formula  symmetry  theory  remark  enthalpy of mixing ΔH_mix from the P-42m end members Cu2VS4 and Cu2VSe4 [meV atom⁻¹]
Cu2VSeS3  Cm  MS0  doubtful: it includes the strain energy of another functional's geometry  -1.762